DFT-r2SCAN gives SrCaY2Au4Zn4 [C2/m] (+2.4% biaxial strain in the (001) plane) a lowest optical phonon at the zone centre (negative if imaginary) of 43.21 cm⁻¹. AM05 predicts that TlLiS [#156] (sheared by +2.25% between the [0001] and [1-100] axes) has a mean electronic relative permittivity of 6.474 and a long-wavelength refractive index (mean over directions) of 2.544. PET-MAD-S 1.6 (machine-learned potential) predicts that Cu2GeS3 [#157] has an elastic Debye temperature of 308.9 K. In experiments on Cu2GeS3 (Cc), the Debye temperature is 254 K (300 K). DFT-r2SCAN gives AlCd4 [#71] a volume of 20.9 Å³/atom. DFT-HSE06 gives ZrWS2Se2 [#156] (under biaxial strain of -0.8% in the (0001) plane) a density of states within about 0.2 eV of the Fermi level of 0.181 states/eV per atom. DFT-PBEsol predicts that AuCaAs [#186] has a volume of 21.6 Å³/atom. rVV10 gives SnNbSSe3 [#156] (remark: without LO-TO splitting) a highest zone-center phonon of 304 cm-1. DFT-PBEsol gives CuLaO3 [#167] (under uniaxial strain of +1.2% in the [0001] direction) a density of states within about 0.2 eV of the Fermi level of 0.274 states/eV per atom, an energy relative to the unstrained cell of 0.989 meV/atom and a uniaxial stress, positive in tension of 2.308 GPa.